Simulation summary

compound  symmetry  method  work function [eV]
HfHg(001) slab  P4/nmm, no. 129  r2SCAN meta-GGA  3.87